Q: What does r²SCAN with independent particles and HSE06's gap give for YWB4 in Pbam (gap: HSE06, wavelength: 285, thickness: 500)?
A: The polarization anisotropy of the absorption onset is 0.25 eV, the linear absorption coefficient at a wavelength of 285 nm is 89.79 per μm, the photovoltaic efficiency limit for an absorber thickness of 500 nm is 9.7 % and the independent-particle electronic dielectric constant is 28.30.

Task: estimate the Boltzmann equation in r²SCAN+rVV10 result for AuAlGeTe4 in I-4 (temperature: 300).
Answer: isotropic average of the lattice thermal conductivity tensor at 300 K (Boltzmann transport, r2SCAN meta-GGA) 1.33 W m-1 K-1, lattice thermal conductivity along the least conductive direction at 300 K (BTE, r2SCAN) 1.25 W m-1 K-1, ratio of κ_L in the most conductive direction to that in the least conductive at 300 K (Boltzmann transport, r²SCAN) 1.10, mean phonon Γ/ω at 300 K (r2SCAN BTE) 2.17 % and Wigner coherence term as a fraction of the total lattice thermal conductivity at 300 K (r2SCAN, Boltzmann transport) 3.92 %

Task: estimate the r2SCAN result for a (201)-oriented BaMgCdBiSb surface in P2/m.
Answer: ionisation energy 3.9 eV

Task: estimate the r²SCAN+rVV10 result for Mo2SiS6 in P-3m1.
Answer: volume per atom 18 Å^3/atom

Q: What does r2SCAN give for LiAg6Au in P4/mmm?
A: The modulus of rigidity (G) is 27 GPa and the Young's modulus E is 74 GPa.

Q: What does r2SCAN give for holmium oxysulfate (Ho2O2(SO4)) in C2/c (remark: 4f moments left out)?
A: The net magnetization is 0.0 μ_B/atom.

Task: estimate the r²SCAN+U result for a (2-1-13)-oriented FeAl3O6 surface in R3.
Answer: surface energy σ 1.9 J/m^2

Task: estimate the r2SCAN result for a (11-20)-oriented MgSi12C12 surface in P3m1.
Answer: surface energy σ 3.0 J/m^2

Q: What does r2SCAN give for AlTi4N5 in P3m1?
A: The density is 4.91 g/cc, the energy relative to the most stable decomposition products is 131 meV atom⁻¹, the cohesive energy (E_coh) is 6.38 eV per atom and the total DOS at the Fermi energy is 0.34 per eV per atom.

Q: What does r²SCAN+U give for Li5Cu(PO4)2 in P21/m?
A: The bulk modulus K is 81 GPa.

Task: estimate the r2SCAN result for the (112) surface of Cs6O in I4/mmm.
Answer: workfunction 1.7 eV

Q: What does r2SCAN give for Ga3AlN4 in Cm?
A: The phononic thermal conductivity κ_ph parallel to the crystallographic a axis at 300 K from the BTE at the r2SCAN level is 124.15 W m-1 K-1, the lattice thermal conductivity along the b axis at 300 K (BTE, r2SCAN) is 158.70 W m-1 K-1, the κ_L,c(300 K) from DFT (r2SCAN) + phonon BTE is 139.23 W m-1 K-1, the phonon mean free path at 50% cumulative lattice thermal conductivity at 300 K (BTE, r2SCAN) is 655.2 nm, the isotropic average of the lattice thermal conductivity tensor at 300 K without isotopic disorder (phonon Boltzmann equation, r2SCAN meta-GGA) is 150.40 W m-1 K-1 and the four-phonon scattering fraction for heat-carrying modes at 300 K from the Boltzmann transport equation with r2SCAN is 2.9 %.